At the r2SCAN+rVV10 level, a parallel-plate capacitor of wurtzite-type Al0.67Sc0.33N(0001) with both Pt(110) plates grounded (8 cation layers, ordered zigzag chains of the minority cation, mismatch taken up by straining the fcc Pt, abrupt interfaces, no domain walls) (remark: not checked against measurements; the electrode is strained by up to 6.5%) shows an electric field in the film perpendicular to the interfaces (positive in the polarisation direction) of -0.9 MV/cm.
At the PBEsol ΔSCF on r2SCAN+rVV10 geometries level, a C atom (bonded to H, 2 C and Ru, and to Ru of the surface; one of 2 alike) of intact adsorbed RuCp2 on bare Ru(0001) (coverage 0.99 per nm²) (remark: not checked against measurements; partly dissociated, with a bond stretched by over 18%; at best metastable, as a reacted form is lower) shows a C 1s XPS chemical shift vs. C bonded to H, 2 C and Ru in RuCp2 vapor with the work function of the adsorbate-free surface added of -0.33 eV.
According to transition-state theory on optB88-vdW//r2SCAN+rVV10, WF6 adsorbed on a full inhibitor layer of bis(dimethylamino)dimethylsilane (bound by SiMe2(NMe2)2 → SiC4H12N* + C2H6N*; 1.1 per nm²) on clean TiN (100) facet (1.78 nm² periodic slab, gas held at 10 Pa) (remark: not checked against measurements; with estimated vibrations) has a log10 of the equilibrium fractional coverage by the intact molecule at 400 °C, ignoring reactions of 0.0.
According to a collision-limit estimate on PBE0-D3(BJ), the gas-phase reaction ScCl2(NMe2) → ScCl2 + NMe2 (remark: not checked against measurements) has a log10 of an upper bound on the high-pressure rate constant in s⁻¹ at 200 °C of -20.7, a log10 of an upper bound on the high-pressure rate constant in s⁻¹ at 300 °C of -13.7 and a log10 of an upper bound on the high-pressure rate constant in s⁻¹ at 400 °C of -8.8.
According to DFT-HSE06, the titanium interstitial (Ti_i) in Si-I (charge +2, spin 1, about C3v symmetry, nucleus: Si with 4 Si at 2.36 to 2.47 Å and 1 Ti at 2.74 Å, 2.74 Å from the atom with the most spin, mean of 3 alike) has a Voronoi spin population of the atom of 0.043 electrons, a local s-channel spin population (PAW-sphere projection) of -0.001 electrons, a spin-up minus spin-down p occupation in the atom's PAW sphere of 0.005 electrons and a d-orbital spin population in the atom's PAW sphere of 0.003 electrons.
At the optB88-vdW//r2SCAN+rVV10 level, a full inhibitor layer of (dimethylamino)trimethylsilane (bound by SiMe3(NMe2) + H* → SiC3H9* + C2H7N) on a-Ta2O5 with an OH site density of 4.7 sites/nm² (surface cell area 1.27 nm², 3.9 molecules nm⁻²) (remark: r2SCAN+rVV10 missed its lab check on layers' densities and losses; one patch of a glass that a learned potential made; the slab has a lower form) shows a mean reaction energy per molecule of -1.10 eV and a reaction energy for re-adsorption of the most weakly bound molecule of -0.85 eV.
At the transition-state theory on ωB97M-V//r2SCAN+rVV10 level, the reaction NH2* → NH* + H* (decomposition of an adsorbed fragment; the group's H moves to a surface N atom that is three or more bonds from its site, and its N atom bonds to a surface Al atom that is two bonds from its site) at two bonded surface atoms (Al-NH2 and N-H) on otherwise adsorbate-free AlN(10-10) surface (1.23 nm² supercell) (remark: r2SCAN+rVV10 missed its lab check on barriers) shows a log₁₀ of the first-order rate constant for crossing the barrier from an intermediate, in s⁻¹, at 1100 °C of 7.2, a log₁₀ of the first-order rate constant for crossing the barrier from an intermediate, in s⁻¹, at 1350 °C of 8.1 and a log₁₀ of the first-order rate constant for crossing the barrier from an intermediate, in s⁻¹, at 1600 °C of 8.8.
According to r2SCAN on HSE06 geometries, a defect pair of a substitutional fluorine impurity at the oxygen site and the fluorine interstitial (F_O–F_i) in InGaZnO4 in P2/m, No. 10 (Ga and Zn ordered in rows, charge +2, spin 1, on the O site with 2 Ga and 2 Zn at a mean 1.99 Å, about C1 symmetry) (remark: the defect's images may have set the spin's place) has a combined contribution of all fluorine atoms to the net spin magnetisation of 0.02 electrons, a combined contribution of all gallium atoms to the net spin magnetisation of -0.03 electrons, a combined contribution of all indium atoms to the net spin magnetisation of -0.01 electrons, a combined contribution of all oxygen atoms to the net spin magnetisation of 1.94 electrons and a combined contribution of all zinc atoms to the net spin magnetisation of 0.07 electrons.
According to r2SCAN+rVV10//rev-vdW-DF2, the elementary step *AlH2(N(CH3)3) → *AlH2 + *N(CH3)3 on the (110) surface of tungsten (remark: this method puts whole depositions too far uphill) has a ΔEr (each adsorbed species calculated separately) of 0.56 eV.
At the scalar-relativistic r2SCAN level, the Na + Xe system (two neutral atoms in free space) (lowest electronic state found, unrestricted calculation) (remark: the basis may hold a barely bound electron too tightly) shows a S² expectation value at an internuclear distance of 0.35 Å of 0.75.
According to harmonic transition-state theory on RPBE//rev-vdW-DF2, the reaction Ti(CH3CH(CH2)CH3)(N(CH3)2)2Cl* → Ti(CH3C(CH2)CH3)(N(CH3)2)2Cl* + H* on Al-terminated Al3Ti(110) (remark: further bonds break past the saddle) has a log₁₀ of the forward rate constant kf (s⁻¹) at 200 °C of 3.1, a log₁₀ of the forward rate constant kf (s⁻¹) at 300 °C of 5.0, a log₁₀ of the forward rate constant kf (s⁻¹) at 400 °C of 6.3 and a log10 of the backward rate constant in site⁻¹ s⁻¹ at 300 °C and unit coverages of 9.6.
According to rev-vdW-DF2, an adatom of O on free-standing monolayer GaS (remark: the same atoms are lower as another defect; not checked against measurements) has a binding energy of the free neutral atom to the sheet (positive if bound) of 3.37 eV.